DFT results

HSE06 run on HfO2 (space group Pca21), La on Hf's site next to Ta on Hf's site, charge +1, spin 1/2, about C1 symmetry, nucleus: Hf with 7 O at 2.03 to 2.28 Å, 4.0 Å from the atom with the most spin (remark: a lower, rearranged state exists; the electron may be partly the host's own; the isotropic part lacks core polarization) finished: ¹⁷⁷Hf A-tensor eigenvalue of smallest magnitude = 8.54 MHz, ¹⁷⁷Hf principal hyperfine coupling constant (middle by magnitude) = 8.77 MHz, ¹⁷⁷Hf HFC principal value A_ii (greatest in magnitude) = 23.6 MHz